{"formula": "gas-phase reaction [V(NHMe)4]2 → 2 V(NHMe)4", "xc": "r2SCAN-D4//PBE0-D3(BJ)", "remark": "not checked against measurements; a ground state's spin is unsure", "dissociation enthalpy at 298 K [kJ/mol]": 69.6}
{"formula": "an isolated pair of neutral Ni and Ge atoms", "case": "lowest electronic state found", "xc": "scalar-relativistic r2SCAN", "highest occupied orbital energy (0.25 Å apart) [eV]": -6.12, "highest occupied orbital energy (0.3 Å apart) [eV]": -5.63, "highest occupied orbital energy (0.35 Å apart) [eV]": -3.44, "highest occupied orbital energy (0.4 Å apart) [eV]": -2.44, "highest occupied orbital energy (0.45 Å apart) [eV]": -2.83, "highest occupied orbital energy (0.5 Å apart) [eV]": -2.62}